formula	space group	theory	result	experiment
N4Sn3	I-43d, #220	PW91	calculated bandgap 0.23 eV	N4Sn3 (γ, spinel, Fd-3m): band gap = 1.55 eV
BaBi2Ru2	I4/mmm, #139	MACE-MPA-0 (machine-learned potential)	volume 25.5 A^3/atom	-